* sapphire (aluminum(III) oxide), silicon-silicon pair (Si_Al–Si_Al), charge -1, spin 1/2, about C3 symmetry, nucleus: Al with 6 O at 1.89 to 1.97 Å, 2.85 Å from the atom with the most spin: PBEsol on HSE06 geometries (remark: this charge is never the stable one) ²⁷Al C_Q 0.93 MHz, spin density integrated over the atom's Voronoi cell 0.048 electrons
* wurtzite aluminium nitride (space group P63mc, #186), ruthenium-for-aluminum substitution, charge -1, spin 1, about C3v symmetry, nucleus: Al with 4 N at 1.88 to 1.90 Å, 5.41 Å from the atom with the most spin, mean of 3 alike: DFT-HSE06 (remark: the ground state is unsure) ²⁷Al C_Q 2.10 MHz, EFG asymmetry parameter η 0.31, spin density integrated over the atom's Voronoi cell 0.001 electrons